Calculated properties

With HSE06, we obtain for a N substitutional on O neighboring a Li substitutional on Mg in B1 magnesium oxide (charge -1, spin 1/2, about C4v symmetry, nucleus: Li with 5 O at 2.04 to 2.17 Å and 1 N at 2.23 Å, part of the defect, 2.23 Å from the atom with the most spin) an isotropic ⁷Li hyperfine coupling a of 8.86 MHz, an axial ⁷Li hyperfine coupling b (A∥ = a + 2b) of 3.66 MHz, a quadrupole coupling eQVzz/h of ⁷Li of -0.02 MHz, a net spin on the atom (in its Voronoi cell) of 0.036 electrons, a net s spin on the atom (in its PAW sphere) of 0.001 electrons and a net p spin on the atom (in its PAW sphere) of 0.003 electrons.

Calculations on Li on Ga's site next to Zn on Ga's site in wurtzite GaN (space group P63mc) (charge -1, spin 1, about Cs symmetry, nucleus: Li with 4 N at 1.94 to 2.28 Å, part of the defect, 2.28 Å from the atom with the most spin) with DD-PBE0 on HSE06 geometries yield an isotropic ⁷Li hyperfine coupling a of -2.94 MHz, an axial ⁷Li hyperfine coupling b (A∥ = a + 2b) of -1.59 MHz, a quadrupole coupling eQVzz/h of ⁷Li of 0.34 MHz and a net spin on the atom (in its Voronoi cell) of 0.063 electrons.

With HSE06, we obtain for Li on Al's site next to Li on Al's site in wurtzite AlN (space group P63mc) (charge -1, spin 1/2, about C1 symmetry, nucleus: Li with 4 N at 1.88 to 2.03 Å, part of the defect, 1.95 Å from the atom with the most spin) (remark: the ground state is unsure) an isotropic ⁷Li hyperfine coupling a of -5.15 MHz, an axial ⁷Li hyperfine coupling b (A∥ = a + 2b) of -2.45 MHz, a quadrupole coupling eQVzz/h of ⁷Li of 0.39 MHz, a field-gradient asymmetry η of 0.80, a net spin on the atom (in its Voronoi cell) of 0.044 electrons and a net p spin on the atom (in its PAW sphere) of 0.004 electrons.

With PBEsol on HSE06 geometries, we obtain for a Li substitutional on Zn neighboring a Li substitutional on Zn in wurtzite zinc oxide (space group P6_3mc) (charge -1, spin 1/2, about C1 symmetry, nucleus: Li with 3 O at 1.88 to 1.90 Å, part of the defect, 2.49 Å from the atom with the most spin) an isotropic ⁷Li hyperfine coupling a of -1.97 MHz, an axial ⁷Li hyperfine coupling b (A∥ = a + 2b) of 1.02 MHz, a quadrupole coupling eQVzz/h of ⁷Li of -0.29 MHz and a net spin on the atom (in its Voronoi cell) of 0.003 electrons.